Computed values

Experiment gives SrSnO3 (orthorhombic perovskite, Pnma) a band gap of 4.27 eV (indirect). GGA-PBEsol gives tetragonal strontium tin oxide a calculated bandgap energy of 1.9 eV.
PBE0@PBE predicts that MgO$_{2}$Sn [P4mm] (P = 4 GPa) has a calculated bandgap energy of 2.2 eV.
WC predicts that AuCsCuI$_{3}$ [Ama2] has a calculated bandgap energy of 1.0 eV.
In experiments on unstrained S3SbTl3 (R3m), the band gap is 1.8 eV. HSE06@PBE predicts that S$_{3}$SbTl$_{3}$ [R3m] (+0.75% strain applied along the [11-20] axis) has a calculated bandgap energy of 1.7 eV.
When SiC (P63mc) is measured, the band gap is 3.03 eV (6H). r²SCAN+rVV10 predicts that 6H-SiC [P63mc] has a calculated bandgap energy of 2.4 eV.
GLLB-SC gives a sheet of HfS2 (-2% uniaxial strain along a shortest lattice vector) a calculated bandgap energy of 2.2 eV.
HSE06@PBE gives O$_{6}$Pb$_{3}$S [Cmcm] a calculated bandgap energy of 3.9 eV.
As measured, Mg2Sn (Fm-3m) at ambient pressure has a band gap of 0.36 eV. PBE0 predicts that antifluorite dimagnesium stannide [Fm-3m] (P = 6 GPa) has a calculated bandgap energy of 0.9 eV.
r²SCAN predicts that Al$_{4}$Pt [C2/m] (P = 10 GPa) has a calculated bandgap energy of 0.0 eV.
GGA-PBE predicts that Li2TaNbO6 [R-3] (at 5 GPa) has a calculated bandgap energy of 2.9 eV.
PBE+D3(BJ) predicts that Pb$_{2}$S$_{6}$Ti [P-3m1] (under biaxial strain of -0.75% in the (0001) plane) has a calculated bandgap energy of 0.0 eV.
When SnTe (NaCl type, Fm-3m) is measured, the band gap is 0.18 eV (at L). rev-vdW-DF2 predicts that tin monotelluride [Cmcm] has a calculated bandgap energy of 0.0 eV.